Within HSE06, Pd on the Ga site in beta-Ga2O3 (Ga_oct site, defect charge +1) is found to have a minimum principal value of the onsite force-constant tensor Φii of the palladium atom of 37.6 eV/Å², an intermediate principal on-site spring constant k_mid of palladium of 43.7 eV/Å² and a Pd self-force constant along the stiffest principal axis of 45.7 eV/Å².